With r²SCAN+U+rVV10, we obtain for Ti₂NaBrCl₈ (#4) a volume of 25.4 Å³ per atom.

Calculations on TiHfZn₂N₄ (#7) with HSE06, on the structure from r²SCAN yield an electronic permittivity in HSE06 of 7.66.

With DFT-r2SCAN, we obtain for a Na₄EuC₃N₆(1 0 0) slab (#229) (remark: may be polar) a surface energy of 0.65 J/m².

With r²SCAN+rVV10, we obtain for a B₂O₃NH₃(0 0 1) slab (#4) a surface energy of 0.17 J/m².

With DFT-r2SCAN, we obtain for PtNiMg₂Ca₈ (#115) a formation energy of -0.25 eV per atom.

Calculations on AlBe₄AsSe₄ (#82) (temperature: 300, grain: 20) with DFT-r2SCAN yield a lattice thermal conductivity along c at 300 K by the Boltzmann equation in r2SCAN of 42.08 W/(m K).

Calculations on thallium arsenic selenide (#198) with r²SCAN+rVV10 yield a magnetic moment of 0.00 μB per atom.

With DFT-HSE06, we obtain for TiIn₂S₅ (#12) a calculated least direct gap of 1.84 eV.

With r²SCAN+rVV10, we obtain for Cd₄K₁₀Si₄O₁₇ (#161) a density of 3.58 g/cm³, an energy above competing phases of 69 meV/atom and a cohesive energy of 4.50 eV/atom.

Calculations on a Rb₄Te₃S₃(1 -1 0) slab (#1) with r²SCAN+rVV10 yield a surface energy of 0.29 J/m².

Calculations on ZnCd₃Au₄ (#164) with DFT-r2SCAN yield a shear modulus of 20 GPa and a Young's modulus of 55 GPa.

With r²SCAN+rVV10, we obtain for Na2LaSbS4 (C2) a volume of 24.1 Å³ per atom.

Calculations on SnInSb₉ (#160) with r²SCAN+rVV10 yield a magnetic moment of 0.00 μB per atom.

With r²SCAN+rVV10, we obtain for InNaSb₂ (#4) a lattice thermal conductivity in its best direction at 300 K by the Boltzmann equation in r2SCAN of 0.69 W/(m K).

Calculations on Cu16O7 (I-43m) (temperature: 600, bands: hse06, doping: 21) with Boltzmann transport at a constant relaxation time (r²SCAN's bands fitted to HSE06's, with spin-orbit coupling) yield a Seebeck coefficient with 10²¹ holes per cm³ at 600 K from the bands alone of 178 μV/K, a conductivity mass with 10²¹ holes per cm³ at 600 K of 4.89 mₑ, a complexity factor with 10²¹ holes per cm³ at 600 K of 0.7, a peak power factor with holes at 600 K for 10 fs of 18.3 μW/(cm K²), a peak power factor with holes at 600 K for 10 fs along the best axis of 18.3 μW/(cm K²) and a ratio of the best axis's peak power factor with holes at 600 K to the worst axis's at that doping of 1.0.

Calculations on an Ag₂SiTe₃(0 2 1) slab (#9) with r²SCAN+rVV10 (remark: may be polar) yield a surface energy of 0.40 J/m².

With DFT-r2SCAN, we obtain for Mg3TeO6 (R-3) (temperature: 300) a lattice thermal conductivity along c at 300 K by the Boltzmann equation in r2SCAN of 8.40 W/(m K) and a rise in the lattice thermal conductivity in r2SCAN at 300 K with one isotope of each element of 1.2 %.

With DFT-r2SCAN, we obtain for Nb3Bi (Pm-3n) a bulk modulus of 168 GPa.

Calculations on Be₄ZnTe₅ (#119) (temperature: 300) with Boltzmann equation in PET-MAD, on a structure that the potential relaxed and DFT didn't yield a mean lattice thermal conductivity at 300 K by the Boltzmann equation in a learned potential of 27.57 W/(m K), a lattice thermal conductivity in its best direction at 300 K by the Boltzmann equation in a learned potential of 32.34 W/(m K), a lattice thermal conductivity in its worst direction at 300 K by the Boltzmann equation in a learned potential of 18.04 W/(m K), a ratio of the best direction's lattice thermal conductivity to the worst's at 300 K by the Boltzmann equation in a learned potential of 1.79, a mean lattice thermal conductivity with one isotope of each element at 300 K by the Boltzmann equation in a learned potential of 32.85 W/(m K) and a mean width of the phonons, as a share of their frequency, at 300 K by the Boltzmann equation in a learned potential of 0.47 %.

Calculations on Na₃CaFe₂P₃O₁₂ (#12) with HSE06, on the structure from r²SCAN+U, of the electrons alone, at long wavelengths yield a birefringence of 0.030 and a refractive index of 1.656.

Calculations on Mg2PtAg (Fm-3m) (spin-orbit: if heavy) with the bands' velocities (r²SCAN, with PBEsol's spin-orbit correction) yield a plasma energy in r2SCAN of 7.43 eV.

With r²SCAN+U, we obtain for Mg8Ni3Mn2O13 (Cm) a bulk modulus of 174 GPa.

Calculations on AlGaBaO₄ (#173) with DFT-HSE06 yield a calculated band gap of 5.49 eV.

With DFT-r2SCAN, we obtain for the (001) surface of MnIrSn (Cmcm) a surface energy of 1.30 J/m².

Calculations on the (11-21) surface of Zr4BeB7 (P-6m2) with DFT-r2SCAN yield a surface energy of 3.10 J/m².

With DFT-HSE06, we obtain for Sr2MgCdSn4O12 (R3) a calculated band gap with spin-orbit coupling of 3.75 eV, a density of 6.13 g/cm³ and an energy above competing phases of 53 meV/atom.

Calculations on Mg4B6O13 (I-43m) with DFT-r2SCAN yield a mean linear thermal expansion at 300 K in the full quasi-harmonic approximation by r2SCAN of 3.1 10⁻⁶/K, a share of the positive part of the expansion at 300 K that modes with a negative Grüneisen parameter cancel, by r2SCAN of 12 % and a ratio of the lattice thermal conductivity to the linear expansion at 300 K in r2SCAN of 7.13 MW/m.

Calculations on NiLa₂Se₂S₂ (#139) with DFT-PBEsol yield a bulk modulus of 85 GPa.

With Ziman's formula (on r²SCAN's electron-phonon coupling, with PBEsol's spin-orbit correction), we obtain for hafnium monoboride (#63) (spin-orbit: if heavy) a rise of the phonon-limited resistivity with temperature at 300 K of 0.418 % per K.

Calculations on BeRuSi (#107) (temperature: 300, grain: 20) with Boltzmann equation in r²SCAN (remark: without scattering by electrons) yield a mean lattice thermal conductivity at 300 K by the Boltzmann equation in r2SCAN of 25.95 W/(m K), a lattice thermal conductivity in its worst direction at 300 K by the Boltzmann equation in r2SCAN of 23.95 W/(m K), a ratio of the best direction's lattice thermal conductivity to the worst's at 300 K by the Boltzmann equation in r2SCAN of 1.12 and a mean lattice thermal conductivity in r2SCAN at 300 K in grains of 20 nm of 8.7 W/(m K).

With DFT-r2SCAN, we obtain for Ba2Gd2O5 (P4mm) a largest atomic moment of 6.80 μB, a magnetisation of 0.00 T and a lead of parallel spins over the best other order of -2 meV per magnetic atom.

With DFT-r2SCAN, we obtain for Th3Ge2 (P4/mbm) a shear modulus of 47 GPa and a Young's modulus of 120 GPa.